cadmium(II) selenide (space group P3₁21, #152) by DFT-PBEsol (remark: doubtful) => crystal density 6.352 g/cc, average distance from each atom to its closest neighbor 2.653 Å, a 4.213 Å; vs experiment: CdSe (P63mc): density 5.74 g/cm³ (300 K)
RuRh2CoAl4 (space group R-3m) by LAK (remark: doubtful: it includes the strain energy of another functional's geometry) => E_f -0.88 eV atom⁻¹